At the r2SCAN+U level, MgMn$_2$SnO$_6$ [R3] shows a pressure coefficient of the band gap dE_g/dP of -17.0 meV/GPa, a calculated band gap volume deformation potential of 2.86 eV, a calculated a$_V$ (lowest direct gap) of 3.04 eV, a volume dependence of the magnetic moment, ∂ln m/∂ln V of 0.18 and a bulk modulus B of 168 GPa.

According to DFT-r2SCAN, Co$_3$Pt$_5$ [P4/mmm] has a ⟨ε$_2$^inter⟩ (800–2500 nm) of 49.

According to r2SCAN+rVV10 shifted to the HSE06 gap, Na$_3$YBi$_2$Se$_6$ [C2/m] has a calculated absorption onset relative to the band gap of 0.49 eV, an energy at which direct absorption first reaches 10 per micrometre of 2.97 eV, an absorption coefficient at 589 nm from direct transitions of 0.00 per μm and a photovoltaic efficiency limit of a 0.5 μm film from direct optical transitions of 5.8 %.

At the r2SCAN+rVV10 level, KCuPuBr$_5$ [C2/c] shows a magnitude of the Pu spin magnetic moment with spin-orbit coupling of 4.65 Bohr magnetons and a total spin magnetic moment with spin-orbit coupling of 4.85 μB per formula unit.